Calculated properties

BiCuPdSe3 (P212121) by r²SCAN → minimum Cu–Se interatomic distance 2.38 Å, minimum Pd–Se interatomic distance 2.46 Å, minimum Bi–Se interatomic distance 2.77 Å
Cs3Pb2PaO6 (P-3m1) by r²SCAN → minimum Pa–O interatomic distance 2.19 Å, minimum Pb–O interatomic distance 2.19 Å, minimum Cs–O interatomic distance 3.17 Å